First-principles data

TaMo2TiSi4 (space group Pmm2) | PBEsol | E_form -0.39 eV/atom
Pd2B (space group P6_3/mmc) | SCAN (remark: doubtful: it includes the strain energy of another functional's geometry) | E_form -0.17 eV/atom